Experimentally, ZnSeO3 (α) has a formation enthalpy of -636.8 kJ/mol (single crystal, 298.15 K, solution calorimetry). DFT (r2SCAN) gives ZnSeO3 (Pnma) (remark: doubtful: it includes the strain energy of another functional's geometry) a heat of formation of -1.18 eV/atom.
PET-OMat-S (machine-learned potential) gives rhombohedral GeSi4C4Sn (#160) a heat of formation of 0.27 eV/atom.